Calculated properties

[DFT (PBEsol)] Mg2ZrTaN4 [P2/m, monoclinic]: mean atomic volume = 10.8 Å3/atom
[hybrid DFT (HSE06)] BeMgSn2As4 [I-42m, tetragonal]: mean atomic volume = 24.6 Å3/atom
[DFT (r2SCAN)] Ti2Al [P63/mmc] (remark: without LO-TO splitting): highest optical phonon frequency at Γ = 364 1/cm
[DFT (PBEsol)] strontium dioxide (SrO2) [Cmcm, orthorhombic]: E − E(C2/c) = 47.54 meV/atom